fcc nickel by PBEsol => Debye temperature from elastic constants 516.7 K; vs experiment: Debye temperature 375 K (fcc, mean value)